Calculated properties

Compound, Space group, Case, lab value, Functional, Remark, Result
VCuAl2 intermetallic, P4/mmm, -, -, r²SCAN-L, -, formation enthalpy -0.28 eV/atom
Sr2Fe2OSe2F2, I4/mmm, -, -, rVV10, -, net magnetic moment μ 0.84 μ_B/atom
L21 TiCu2Al, -, "(001) biaxial strain, ε = +1.6%", -, HSE06 hybrid DFT, -, calculated energy band gap 0.00 eV
Au5GeSb, P4/mmm, -, -, DFT-LDA, -, electronic density of states near the Fermi level (within about 0.2 eV) 0.241 states/eV per atom
NbCu, P2/m, -, -, optB88-vdW, -, electronic density of states near the Fermi level (within about 0.4 eV) 0.834 states/eV per atom
K2SrSnS4 (potassium strontium tin sulfide), I-42m, "(001) biaxial strain, ε = -3%", -, DFT (PBEsol), without LO-TO splitting, top zone-centre optical mode 326 cm-1
V2TaNbC4, P2/m, -, -, DFT (PBEsol), -, lowest zone-center optical phonon frequency (negative if imaginary) 39.91 cm-1
TiAlO3 (titanium aluminum oxide), R-3, "(0001) biaxial strain, ε = +0.5%", -, r2SCAN meta-GGA, -, cell volume per atom 9.6 Å³ per atom
CsKNa2S2 (cesium potassium sodium sulfide), P4mm, -, -, PET-OMAD-S+D3(BJ) (machine-learned potential), -, K0 28 GPa
HfZr2TiN2 (hafnium zirconium titanium nitride), Pm, -, -, HSE06 hybrid DFT, -, cell volume per atom 14.8 Å³ per atom
GaAl2P3 (gallium aluminum phosphide), Imm2, -, -, HSE06 hybrid DFT, -, calculated min. direct gap 2.633 eV
Pt3SeS3Te2, P3m1, -, -, rVV10, without LO-TO splitting, top zone-centre optical mode 284 cm-1
La2AlPb intermetallic, Amm2, -, -, r2SCAN meta-GGA, -, electronic density of states near the Fermi level (within about 0.2 eV) 0.951 states/eV per atom; avg. Fermi velocity vF 2.346 10⁵ m/s
WVSiGe, Pmm2, cell parameters taken from WTiSiGe, -, r²SCAN+rVV10, -, electronic density of states near the Fermi level (within about 0.2 eV) 0.694 states/eV per atom
In5Sb3As2, C2, -, -, DFT (PBEsol), -, cell volume per atom 31.9 Å³ per atom
La3Zn2Sn intermetallic, P4/mmm, -, -, r2SCAN meta-GGA, -, density ρ 6.603 g/cm3; average nearest-neighbor distance 3.277 angstrom; unit-cell parameter a 3.768 angstrom; lattice parameter c 11.80 angstrom; avg. NN distance at the Sn site (8 neighbors) 3.421 angstrom
Nb2W2MoC5 (niobium tungsten molybdenum carbide), P3m1, -, -, OFR2, -, cell volume per atom 10.8 Å³ per atom
NaHgBiBr3Cl3, P1, -, -, r2SCAN meta-GGA, -, formation enthalpy -1.15 eV/atom
Cd5S2Se2Te, Imm2, -, -, r2SCAN meta-GGA, -, cell volume per atom 28.6 Å³ per atom
Sn3Ge2 (tin germanide), Imm2, -, -, r2SCAN meta-GGA, -, unit-cell parameter a 4.397 angstrom; b lattice parameter 4.397 angstrom; lattice parameter c 31.16 angstrom; density ρ 5.528 g/cm3; average nearest-neighbor distance 2.660 angstrom; shortest Sn nearest-neighbour distance 2.666 angstrom
Nb4InGaC2 (niobium indium gallium carbide), P-6m2, -, -, r2SCAN meta-GGA, -, cell volume per atom 15.1 Å³ per atom
Ta2MoLi, P4/mmm, on the lattice of Ta2MoZn, -, r2SCAN meta-GGA, -, "electronic density of states near the Fermi level (within about 0.2 eV) 0.757 states/eV per atom; avg. Fermi velocity vF 3.963 10⁵ m/s; direction-averaged Drude plasma frequency 5.424 eV; basal-plane Drude plasma energy ħω_p 5.584 eV; ωp ∥ c 5.091 eV; bulk resistivity × MFP, directional mean 8.807 10⁻¹⁶ Ω m²"
NaLiAu2Pb2Te4, P2, uniaxial strain ∥ [100]: -2%, -, DD-r²SCANH, -, calculated min. direct gap 2.123 eV
TiNbVW intermetallic, F-43m, -, -, MACE-MPA-0 (machine-learned potential), -, polycrystalline shear modulus in the Voigt-Reuss-Hill approximation 29.96 GPa; Young's modulus E in the Hill approximation 85.04 GPa; elastic constant C11 270.4 GPa; elastic constant C12 128.2 GPa; elastic constant C44 15.29 GPa; polycrystalline Poisson's ratio ν (Hill average) 0.419
ScIn2AlN4 (scandium indium aluminum nitride), Cmmm, -, -, r2SCAN meta-GGA, -, unit-cell parameter a 6.354 angstrom; b lattice parameter 8.966 angstrom; lattice parameter c 3.191 angstrom; density ρ 6.532 g/cm3; average nearest-neighbor distance 2.188 angstrom
Cu3In4 intermetallic, Cmmm, -, -, TPSS, doubtful: it includes the strain energy of another functional's geometry, formation enthalpy 0.10 eV/atom
zirconium disilicide, P6222, -, "ZrSi2 (Cmcm): resistivity 35 μΩ cm; ZrSi2 (phase not stated): resistivity 35 μΩ cm (single crystal, high-purity bulk)", DFT (PBEsol), -, ρph(300 K) in the ab plane 23.64 μΩ·cm; phonon resistivity ρph parallel to c at T = 300 K 33.39 μΩ·cm; EPC constant λ 0.534; electron mean free path at 300 K 5.510 nm
VNb2CN2, I4/mmm, -, -, MACE-MPA-0 (machine-learned potential), -, formation enthalpy -0.85 eV/atom
Cu2CdSiSeTe3, Cm, -, -, DFT (PBEsol), without LO-TO splitting, top zone-centre optical mode 364 cm-1
Cu2VTeS3, Cm, "(001) biaxial strain, ε = +0.75%", -, r²SCAN+D3(BJ), without LO-TO splitting, top zone-centre optical mode 472 cm-1
Ga3AlN4 (gallium aluminum nitride), R3m, -, "Al0.25Ga0.75N (alloy): optical gap 4.2 eV (film, nanostructure, 10 K, approximate absorption edge, waveguide layer in GaN quantum dot heterostructure, photoluminescence excitation)", HSEsol+SOC, -, calculated energy band gap 3.54 eV
PbSn3Se4, Cmmm, -, -, r2SCAN meta-GGA, -, cell volume per atom 27.8 Å³ per atom